Calculated properties

We ran r2SCAN+rVV10 on Bi2SnTe4 [R-3m, #166] and found that its phonon free energy at 50 K is 13 meV/atom, its phonon free energy at 100 K is 4 meV/atom, its phonon free energy at 200 K is -31 meV/atom, its phonon free energy at 298 K is -77 meV/atom, its phonon free energy at 600 K is -265 meV/atom and its phonon free energy at 1000 K is -574 meV/atom.